Ag2CdSnS4 (Pm, monoclinic), +1.5% uniaxial strain parallel to [100] / PET-OMat-S (machine-learned potential) / softest optical mode frequency at q = 0 (negative if unstable) 27.11 cm-1
Pb3SnO6 (R-3) / HSE06 hybrid DFT / softest optical mode frequency at q = 0 (negative if unstable) 63.34 cm-1
CdSnSTe (Pmm2, orthorhombic), in the unit cell of CdHgSTe / PET-OMAD-S (machine-learned potential) / softest optical mode frequency at q = 0 (negative if unstable) -48.98 cm-1
CsTlSiCl5Br (Imm2), on the lattice of CsTlGeCl5Br / r2SCAN meta-GGA / softest optical mode frequency at q = 0 (negative if unstable) 13.69 cm-1